Task: estimate the DFT (r2SCAN) result for an O atom (bonded to 1 In, 2 Ga and 1 Zn; 2.63 Å from the defect) at an O vacancy (charge 0; the missing O was bonded to 2 In and 1 Ga; nearest metals In at 1.4 Å, Ga at 1.7 Å, In at 2.2 Å, Ga at 3.7 Å and Ga at 3.7 Å) in amorphous InGaZnO₄ (remark: not checked against measurements; a learned potential made the glass; with the core hole its sign may differ).
Answer: initial-state O 1s core-level shift (CLS) from the mean O binding energy in the defect-free film 0.85 eV and ΔEB(O 1s, initial state) with respect to the same site in the defect-free cell 0.30 eV